Calculated properties

A C atom (in C4H10OSi; bonded to 3 H and C) of the adsorbed product of the step O-H* + O-Si(nPr)(OMe)2* → (O)2Si(nPr)(OMe)* + MeOH (earlier: Si(nPr)(OMe)3 binds at O-H and loses OMe as MeOH) on am-SiO2 with a surface OH concentration of 4.1 per nm² (coverage 0.69 per nm²) was studied in PBEsol ΔSCF on r2SCAN+rVV10 geometries (remark: its lab check passed, but had no case like this; one small patch, and a learned potential made the glass; the surface is metastable, as it has a lower form; the product may have lower forms), where its BE(C 1s) relative to E_vac of the surface prior to adsorption (single-line experimental calibration) equals 290.64 eV.